Cs2CaGeCl6 (Fm-3m) (gap: G0W0) was studied in derived from HSE06, and from the Bethe-Salpeter equation (on r²SCAN's bands, from G0W0's gap), with any spin-orbit correction, where its optical gap (first bright exciton, SOC-corrected) equals 5.24 eV.